Simulation summary

Ga4PAsSb2 (P3m1, #156) by GGA-PBEsol → calculated VBM–CBM gap 0.00 eV
Ti-Mo-Ir compound Ti3MoIr2 (Cmmm, #65), -1% biaxial strain in the (001) plane by HSE → calculated VBM–CBM gap 0.00 eV
monoclinic gallium oxide by GLLB-SC → calculated VBM–CBM gap 4.53 eV [experimental value: band gap = 4.9 eV (bulk)]
Li2SiS3 (Cc) by GW (G0W0 from r²SCAN) → calculated VBM–CBM gap 5.11 eV